PET-OMat-S (machine-learned potential) run on strontium aluminum tantalate (Sr2AlTaO6) in P4/mmm, #123, +0.75% biaxial strain in the (110) plane finished: V/N = 12.5 Å3/atom
LDA run on ordered Mg0.2Zn0.8O in R3m, #160, -1.5% biaxial strain in the (0001) plane finished: V/N = 11.4 Å3/atom
optB88-vdW run on FeRhPtAl in Pmmm, at 1.5 GPa finished: V/N = 14.1 Å3/atom
LDA+U run on Cu2GaAlO4 in P-3m1, +2.4% biaxial strain in the (10-10) plane finished: V/N = 10.5 Å3/atom